Within HSE06, S on Si's site next to Sn on Si's site in diamond cubic Si (space group Fd-3m) (in its lowest form at each charge) is found to have a donor level (+/0) above Ev of 0.94 eV, a ∂(ε(+1/0) − E_VBM)/∂P of -8 meV/GPa and a pressure coefficient of the depth of the (+1/0) charge transition level below the conduction band edge of -10 meV/GPa. A free-standing 1.25 nm diameter [0001] nanowire of Pd2Al3 (space group P-3m1) (40 atoms per repeat, as Al24Pd16) was studied in r2SCAN (remark: this method missed its lab check on elements' work functions), where its work function equals 4.61 eV. In on P's site in zinc-blende InP (space group F-43m) (charge 0, spin 1, about C3v symmetry, nucleus: In with 4 In at 2.65 to 2.79 Å, part of the defect and with the most spin) was studied in r2SCAN on HSE06 geometries, where its spin density integrated over the atom's Voronoi cell equals 0.548 electrons. Within HISS, (Si2O)≡Si• + Br near the interface of HfO2/SiO2 on Si(001) (0.5 Å into the Si from interface 4, the lower (001) face of Si against SiO2) (remark: one site in one model; shallow levels aren't counted; a lower structure may be missing; its depth differs with its charge) is found to have a Fermi-level-independent charge state within the band gap of Si of 0.00 e. An ordered monolayer of the thiol C11H24OS (R-SH → RS* + H*, R = 11-hydroxyundecyl, H* on a surface anion) on adsorbate-free monoclinic ZrO2(-111) surface (2.25 molecules per nm², 1 per cell) was studied in rev-vdW-DF2 (remark: not checked against measurements), where its average reaction energy per adsorbate (uncoated surface and gas as reference, negative = favourable) equals -2.35 eV and its reaction energy per unit area relative to the uncoated surface and gas-phase molecules (negative = favorable) equals -5.3 eV/nm². a 6-atom Pt cluster on monolayer MoTe2 (lowest heaped or upright form) was studied in r2SCAN+rVV10 (remark: the program warned about an electronic state), where its r_min(Pt-Pt) within the cluster equals 2.50 Å, its distance to the nearest surface Te atom equals 2.50 Å, its Σq_Bader over the cluster atoms equals -1.35 e, its net Hirshfeld spin moment of the cluster equals 0.1 Bohr magnetons and its adhesion energy relative to the free cluster frozen in its supported geometry (positive = bound) equals 6.94 eV. Iron in an interstitial position in gallium(III) nitride (charge +3, 5 unpaired electrons, no free-carrier scattering, 1e20 defects/cm³) was studied in r2SCAN + T-matrix and Boltzmann transport (remark: this method missed its lab check on dopants that give free carriers; the defect's scattering is probably a little low; leaves out scattering by the defect's spin or reorientation), where its mode-averaged phonon-defect scattering rate at 1 THz with only the interatomic force constants (IFCs) perturbed equals 0.060 ns⁻¹, its mode-averaged phonon-defect scattering rate at 1.5 THz with only the interatomic force constants (IFCs) perturbed equals 0.38 ns⁻¹, its mode-averaged phonon-defect scattering rate at 2 THz with only the interatomic force constants (IFCs) perturbed equals 1.6 ns⁻¹, its mode-averaged phonon-defect scattering rate at 3 THz with only the interatomic force constants (IFCs) perturbed equals 32 ns⁻¹, its mode-averaged phonon-defect scattering rate at 4 THz with only the interatomic force constants (IFCs) perturbed equals 110 ns⁻¹ and its mode-averaged phonon-defect scattering rate at 6 THz with only the interatomic force constants (IFCs) perturbed equals 140 ns⁻¹. Within r2SCAN with semicore states, an O atom (bonded to 2 In and 2 Zn at 2.00 to 2.26 Å) in amorphous In-Ga-Zn oxide (In:Ga:Zn = 1:2:1) (defect-free, quenched sample 7) (remark: such values missed their lab check; a learned potential made the glass) is found to have an electric quadrupole coupling constant C_Q of the O-17 nucleus of -2.48 MHz. Within DD-RSH-CAM, palladium in an interstitial position in alpha-gallium(III) oxide (space group #167) (remark: the guest may have taken a host atom's site) is found to have a shortest Pd–O separation, defect charge +4 of 1.91 Å. Within transition-state theory on r2SCAN+rVV10, the reaction O-H* + CoCp(CO)2 → O-Co(CO)2* + CpH (first ligand exchange) on hydroxylated α-Al2O3(0001), with 15.3 bridging OH per nm² (1.37 nm² cell) (remark: this method missed its lab check on barriers) is found to have a log10 k_ads→TS (k in s⁻¹) at 100 °C of -21.3, a log10 k_ads→TS (k in s⁻¹) at 200 °C of -14.1, a log10 k_ads→TS (k in s⁻¹) at 300 °C of -9.4 and a log10 k_ads→TS (k in s⁻¹) at 400 °C of -6.1. Within r2SCAN, Os on Ir's site in IrAl (space group Pm-3m) is found to have a QTAIM atomic charge q(Os) of -2.46 e, a μ(Os) of 0 Bohr magnetons, a relaxation volume ΔV_rel of -0.7 Å^3, a d_min(Os-Al) of 2.57 Å and a d_min(Os-Ir) of 3.01 Å. An O atom (bonded to 5 In; 3.30 Å from the defect) at interstitial H (charge +1; as a hydroxyl; nearest metals Ga at 2.6 Å, In at 2.6 Å, In at 2.8 Å, In at 3.0 Å and In at 3.3 Å) in amorphous mixed oxide of indium, gallium and zinc in the atomic proportions 4:1:1 was studied in r2SCAN (remark: such values missed their lab check; a learned potential made the glass; the structure isn't a minimum in HSE06; includes a lasting rearrangement of the glass), where its electric quadrupole coupling constant C_Q of the O-17 nucleus equals 1.59 MHz and its EFG asymmetry parameter η equals 0.70. The band of the skeletal bend at Mo bonded to Cl, N and two O (one mode per cell) at the reacting site after the step N-H* + MoO2Cl2 → N-MoO2Cl* + HCl on TiN(111) slab with a full monolayer of NH at the lattice sites of the next N layer (0.9 nm² cell) was studied in PBEsol (remark: such values missed their lab check in r2SCAN+rVV10; an idealized termination; the product may have lower forms), where its harmonic vibrational wavenumber ν̃ equals 308 cm-1. Within r2SCAN on r2SCAN+rVV10 geometries, an F atom (in F5W; bonded to W) of the adsorbed product of the step O-H* + WF6 → O-WF5* + HF on (0001) surface of 4H-SiC with every top-layer Si atom terminated by a single OH (coverage 1.02 per nm²) (remark: an idealized termination; the product may have lower forms; less sure, as electrons probably drifted into a level that the hole pulls down) is found to have a QTAIM charge of F in the presence of the core hole, including the hole's charge of 0.06 e and an increase in the adsorbate's Bader electron population with the core hole (an overestimate of the charge transfer) of 0.39. The reaction GaMe3 → GaMe2* + Me* (dissociative adsorption) on SiO2(0001) (α-quartz, bare, siloxane termination) (1.44 nm² cell) was studied in RPBE//r2SCAN+rVV10 (remark: not checked against measurements; another bond may react more easily; may be largely strain), where its energy of reaction from isolated reactants to product equals 3.68 eV. the reaction SiFCH3* → CH3* + SiF* on Pt(111) was studied in harmonic transition-state theory on RPBE//rev-vdW-DF2, where its log10 kf(200 °C) in s⁻¹ equals 4.4, its log10 kf(300 °C) in s⁻¹ equals 5.7, its log10 kf(400 °C) in s⁻¹ equals 6.7 and its log10 of the reverse rate coefficient in s⁻¹ per surface site at 300 °C, for unit coverages of the reacting species equals 4.8. An O atom (bonded to 2 Ga and 1 Zn; 2.67 Å from the defect) at interstitial H (charge -1; as a hydroxyl; nearest metals Ga at 2.5 Å, Zn at 2.6 Å, Ga at 2.7 Å, Zn at 2.8 Å and Ga at 3.0 Å) in amorphous GaZnO_x (Ga/Zn = 5/1) was studied in LAK on r2SCAN geometries (remark: such values missed their lab check; a learned potential made the glass; metals trap two of the electrons), where its electric quadrupole coupling constant C_Q of the O-17 nucleus equals 4.60 MHz. Within r2SCAN+rVV10, the band of the bend of GeH bonded to three Ge (4 modes per cell) at the reacting site after the step SiH3CH3(g) → SiH2CH3* + H* (at two bonded surface atoms (bare Ge and bare Ge)) on otherwise H-covered Ge(110) (1.4 nm² cell) (remark: not checked against measurements; the product may have lower forms) is found to have an IR intensity per cell with the field normal to the surface of 2.9 km/mol. an adsorbed Mo monomer on ML 1T-SnS2 was studied in r2SCAN+rVV10 (remark: this method missed its lab check on metal adatoms), where its atomic adsorption energy with respect to the isolated atom (negative means binding) equals -4.350 eV. Within HSE06, a substitutional chlorine impurity at the oxygen site in cubic yttria (space group #206) (net spin 0 μB at charge +1 and 1 μB at charge 0) (remark: such energies were too low in their lab check) is found to have a vertical defect-to-conduction-band transition energy, initial charge 0 of 2.08 eV. Within r2SCAN molecular dynamics, the recoil ejection of Hf from the surface of aminated monoclinic HfO2(001), with 3.8 bridging NH2 and 3.8 bridging OH per nm² (kick along the outward normal to the Hf atom, which has 5 Hf-O and 1 Hf-N bonds to the surface and lies 2.15 Å below the highest atom, 1.06 nm² cell at 0 K, one trajectory after a recoil of 12.29 eV, the departing fragment being the kicked atoms with any ligands that hung on them, less any that have broken away) (remark: may be off, as the trajectory didn't conserve energy well) is found to have a restoring (binding) force on the ejecting fragment at 14.8 fs of 6.84 eV/Å, a restoring (binding) force on the ejecting fragment at 31.3 fs of 4.71 eV/Å, a restoring (binding) force on the ejecting fragment at 50.8 fs of 3.78 eV/Å, a restoring (binding) force on the ejecting fragment at 76.3 fs of 4.41 eV/Å, a restoring (binding) force on the ejecting fragment at 109.3 fs of 0.42 eV/Å and a restoring (binding) force on the ejecting fragment at 154.3 fs of -0.58 eV/Å. A Ga atom (with a share of the trapped electrons; neighbours O at 1.87, 1.91 and 1.98 Å; nearest metal Zn at 2.37 Å; 2.91 Å from the defect) at interstitial H (charge -1; as a hydroxyl; nearest metals Zn at 2.3 Å, Zn at 2.4 Å, Zn at 2.4 Å, Zn at 2.7 Å and Ga at 2.9 Å) in amorphous GaZnO_x (Ga/Zn = 1/2) was studied in r2SCAN (remark: not checked against measurements; a learned potential made the glass; it may ionize in a larger cell; metals trap two of the electrons, and in HSE06 such forms are almost never as stable as charge +1; includes a lasting rearrangement of the glass; without the cell's charged background, about 0.2 eV higher per unit of positive charge; with the core hole its sign may differ), where its initial-state Ga 1s core-level shift (CLS) from the mean Ga binding energy in the defect-free film equals -0.29 eV and its defect-induced initial-state shift in the Ga 1s binding energy of the same atom equals -0.57 eV. Mg on Ge's site in alpha-quartz GeO2 (space group P3121) (net spin 0 μB at charge 0 and 1 μB at charge -1, in a metastable form at charge -1) was studied in r2SCAN + one-dimensional multiphonon theory with HSE06 coupling (remark: it has rearranged away from the named sites; one vibration describes it poorly; other routes probably dominate; such values missed their lab check badly, and real capture can be far faster), where its hole-capture cross section of the -1 charge state at 300 K, direct multiphonon process equals 6.7e-23 cm². Within ωB97M-V//ωB97X-D3(BJ), the gas-phase silylation reaction SiBr4 + SiHCl3 → SiBr3SiCl3 + HBr (remark: not checked against measurements) is found to have a H(TS) − H(separated reactants) at 298 K on the singlet (S = 0) surface of 284.4 kJ/mol. A substitutional platinum impurity at the hafnium site in ordered Hf0.5Zr0.5O2 (space group #7) (polar orthorhombic phase, Hf and Zr in alternate (001) planes, charge +1, spin 1/2, about C1 symmetry, nucleus: Hf with 7 O at 2.01 to 2.43 Å, 2.43 Å from the atom with the most spin) was studied in r2SCAN on HSE06 geometries (remark: hardly checked against measurements for such a metal; the isotropic part lacks core polarization), where its ¹⁷⁷Hf Fermi contact hyperfine interaction equals -5.06 MHz and its ¹⁷⁷Hf dipolar HFC A_dip (A∥ = A_iso + 2A_dip) equals -0.23 MHz. A C atom (bonded to 6 Ti at 2.08 to 2.13 Å; 3.0 Å from the defect's centre; 2.0 Å into the electrode from the electrode's outer plane) at interstitial O (4.0 Å into the electrode from the electrode's outer plane) in a stack of amorphous HfO2 between Ti3AlC(001) electrodes was studied in r2SCAN ΔSCF (remark: atoms' shifts narrowly missed their lab check; one small model of the interface; the stack's own moments are left out), where its C 1s core-level shift relative to the same atom in the defect-free structure equals 0.02 eV. Within B3LYP-D4/C-PCM with 12 explicit outer waters, [CeF3(OH)(H2O)3] in water (pentagonal bipyramidal, singlet) is found to have an average Ce–F bond length of 2.174 Å, an average cerium–hydroxide bond distance of 2.194 Å, an average Ce–Ow bond distance of 2.507 Å, a H-bond count with outer waters (solute as donor) of 7 and a number of H-bonds accepted by the solute from the outer waters of 4. Within rev-vdW-DF2, Al(CH3)3 on Al/Sc-terminated Al3Sc(111) with preadsorbed Cp (3.0 nm⁻²) (2.03 nm² cell) (remark: this method missed its lab check on clean surfaces; the surface itself rearranges; may include a further rebuilding of the surface) is found to have a ΔE_ads (negative for stable adsorption) of -0.55 eV. A C atom (bonded to 3 H and C; one of 8 alike) of intact adsorbed Ti(OiPr)4 on distorted cubic TaN(100) without adsorbates (coverage 0.65 per nm²) was studied in r2SCAN ΔSCF on r2SCAN+rVV10 geometries (remark: not checked against measurements; the thin slab distorts; the surface is metastable, as it has a lower form; the slab is probably too thin, so it may be 0.4 eV off), where its initial-state part of the C 1s shift (relative to C bonded to 3 H and C in gaseous Ti(OiPr)4, after adding the adsorbate-free surface's work function) equals 0.81 eV. Sulfur in an interstitial position in bixbyite scandia (in the lowest form on its migration path) was studied in r2SCAN (remark: a rival form or path lies close; not checked against measurements), where its V_rel (q = +2, EF = VBM) equals 15.8 Å^3 and its relaxation volume at charge +2, Fermi level at the bottom of the conduction band equals 18.4 Å^3. Au on Al's site in Al7BN8 (space group Cm) (an ordered alloy, on the 4b site with 4 N neighbours at a mean 1.90 Å) was studied in r2SCAN with HSE06 band edges (remark: spin-orbit coupling matters here, and is left out; less sure for a partly filled d or f shell; a charge may not be stable; the host's gap may be too narrow), where its acceptor level (0/-) above Ev equals 2.41 eV, its acceptor level (0/-) below Ec equals 2.68 eV, its double acceptor level (-/2-) above Ev equals 2.57 eV and its double acceptor level (-/2-) below Ec equals 2.51 eV. A substitutional sulfur impurity at the nitrogen site neighboring hydrogen in an interstitial position in cubic boron nitride (charge +1, spin 1/2, about Cs symmetry, nucleus: N with 4 B at 1.52 to 1.58 Å, 3.92 Å from the atom with the most spin) was studied in HSE06 (remark: this charge is never the stable one), where its ¹⁴N A-tensor eigenvalue of smallest magnitude equals 7.58 MHz, its ¹⁴N principal hyperfine coupling constant (middle by magnitude) equals 7.59 MHz, its ¹⁴N HFC tensor principal value of greatest magnitude equals 9.63 MHz and its core polarisation term of the ¹⁴N isotropic HFCC equals -0.46 MHz.